Simulation summary

diamond cubic elemental silicon (#227), Ge interstitial defect, spin-1/2 defect with charge +1 in a roughly C_3v configuration by r2SCAN on HSE06 geometries (remark: this charge is never the stable one; probably depends on the cell's size) -> net spin on all the Ge atoms 0.17 electrons, net spin on all the Si atoms 0.83 electrons
α-quartz SiO2 (P3221), Ge on Si's site next to interstitial O, charge +2, spin 1, about C1 symmetry by DD-PBE0 on HSE06 geometries -> net spin on all the Ge atoms 0.00 electrons, net spin on all the O atoms 1.98 electrons, net spin on all the Si atoms 0.02 electrons
zinc-blende SiGe (#216), complex of a H interstitial defect and P on the Si site, ordered alloy, spin-1/2 defect with charge +1, symmetry close to C_3v by PBEsol on HSE06 geometries (remark: this charge is never the stable one) -> net spin on all the Ge atoms 0.46 electrons, net spin on all the H atoms 0.11 electrons, net spin on all the P atoms 0.15 electrons, net spin on all the Si atoms 0.28 electrons
beta-trisilicon tetranitride, Ge on the N site, defect charge +2, S = 1/2, N position (3 × Si, d_avg = 1.73 Å), ~C1 point symmetry by HSE (remark: this charge is never the stable one) -> net spin on all the Ge atoms 0.33 electrons, net spin on all the N atoms 0.42 electrons, net spin on all the Si atoms 0.24 electrons
argutite (germanium(IV) oxide), O monovacancy, +1 charge state, S = 1/2, near-C2v symmetry by HSE (remark: this charge is never the stable one) -> net spin on all the Ge atoms 0.55 electrons, net spin on all the O atoms 0.45 electrons